Computed values

We ran DD-r2SCAN on interstitial fluorine (F_i) in GaInO4Zn (P2/m) (ordered cation arrangement, net magnetization 3 μB (q = +2), 2 μB (q = +1), local-minimum rather than ground-state structure for q = +1) (remark: the same atoms are lower as another defect; such values missed their lab check) and found that its ħω_eff, charge state q = +2, along the +2/+1 configuration coordinate is 24 meV, its E_rel (q = +1, from the q = +2 geometry) is 1.51 eV, its mean number of phonons emitted (Huang–Rhys factor) on relaxing in charge state +1 from the charge +2 geometry is 45, its ħω_eff, charge state q = +1, along the +2/+1 configuration coordinate is 30 meV and its emission FWHM at 0 K for electron capture in charge state +2 is 0.53 eV.

We ran HSE06 on hafnium-site yttrium (Y_Hf) in monoclinic HfO2 (P2_1/c) (spin-polarized, total moment 1 μB at charge state 0 and 0 μB at charge state -1) (remark: the same atoms are lower as another defect; such values missed their lab check) and found that its ħω_eff, charge state q = 0, along the 0/-1 configuration coordinate is 24 meV, its E_rel (q = -1, from the q = 0 geometry) is 1.27 eV, its mean number of phonons emitted (Huang–Rhys factor) on relaxing in charge state -1 from the charge 0 geometry is 39, its ħω_eff, charge state q = -1, along the 0/-1 configuration coordinate is 28 meV and its emission FWHM at 0 K for electron capture in charge state 0 is 0.54 eV.